Calculated properties

Crystal & System & Functional & Remark & Result \\
\hline
amorphous In-Ga-Zn oxide (In:Ga:Zn = 3:2:1) & O atom (bonded to 2 Ga and 1 Zn at 1.83 to 1.94 Å), defect-free, quenched sample 5 & LAK on r2SCAN geometries & such values missed their lab check; a learned potential made the glass & electric quadrupole coupling constant C_Q of the O-17 nucleus 5.40 MHz \\
bare (1̄11) surface of monoclinic HfO₂ & Mo atom (bonded to O and 4 Cl, and to O of the surface) of intact adsorbed MoOCl4, surface coverage 0.76 nm⁻² & r2SCAN on r2SCAN+rVV10 geometries & less sure, as electrons probably drifted into a level that the hole pulls down & Bader charge of Mo with the core hole (hole charge included) 2.13 e; core-hole-induced increase in the adsorbate's Bader electron count (overestimates CT) 0.52 \\
gaseous WCp(CO)2 & name: dicarbonyl(cyclopentadienyl)tungsten & binary-encounter-Bethe (BEB) theory on G0W0 levels//ωB97X-D3(BJ) & not checked against measurements; a ground state's spin is unsure & electron-impact TICS at 8 eV 0.186 Å²; electron-impact TICS at 10 eV 1.25 Å²; electron-impact TICS at 12 eV 2.74 Å²; electron-impact TICS at 15 eV 4.98 Å²; electron-impact TICS at 20 eV 9.91 Å²; electron-impact TICS at 30 eV 17.0 Å² \\
low-cristobalite SiO₂(101) with 4.9 F per nm² & ligand transfer F* + SiHCl(CH3)2 → H* + SiFCl(CH3)2, which hands H to a top Si atom (originally bonded to 3 O and 1 F), cell area 1.63 nm² & RPBE//r2SCAN+rVV10 & r2SCAN+rVV10 missed its lab check on barriers & activation barrier relative to the adsorbed state 1.79 eV; relative energy of the transition state, with the separated reactants as zero 1.98 eV; activation energy of the reverse reaction, measured from the adsorbed products 1.86 eV; effective activation energy Ea,eff (largest uphill climb from any state to a later one, desorption included) 1.98 eV \\